Computed values

Calculations on a mercury substitutional on indium (HgIn) in InBP2 (R3m) (substituted fraction x = 1/7) with PW91 yield a DOS near EF (about ±0.4 eV) of 0.156 states/eV per atom.